DFT results

interstitial Au in organosilicate glass (SiCOH) with CH₂ making up a quarter of the inter-silicon bridges, total cell charge +1, mean over cells of the lowest-energy site / r²SCAN (remark: this method missed its lab check; the glass is a bond-switching model) / d_NN of Au 2.05 Å
GaAs [F-43m], Au on Ga's site at the Ga core of the Lomer edge dislocation, Burgers vector 1/2⟨110⟩, line along ⟨110⟩, glide plane (001), core structure: 5/7 ring, one defect per 16.0 Å of line / r²SCAN (remark: the crystal between the cell's cores is strongly sheared) / shortest interatomic distance from Au in the bulk crystal (charge state -1) 2.49 Å / Lowdin charge of Au, bulk defect in charge state -1 0.67 e / Hirshfeld-projected atomic moment of gold in the bulk for defect charge -1 0.20 μ_B
one excess Au atom in hydrogenated a-SiN at 20 at.% H, total cell charge -1, mean over cells of the lowest-energy site / r²SCAN (remark: this method missed its lab check; the glass is a bond-switching model) / d_NN of Au 1.77 Å